Calculated properties

* tetragonal Li3MnPS in P4/nmm, transition: Néel: r2SCAN+rVV10 fit to orders θCW (fit to energies of magnetic configurations) -2959 K
* tetragonal manganous chloride (MnCl2) in P42/mnm, transition: Néel: r2SCAN+U fit to orders θCW (fit to energies of magnetic configurations) -106 K, width of the magnon spectrum from mapping the energies of magnetic orders onto a spin model 14 meV, magnon speed from a fit to the energies of magnetic configurations 5.2 km s⁻¹; vs measured: MnCl2 (R-3m): Curie-Weiss temperature = 3 K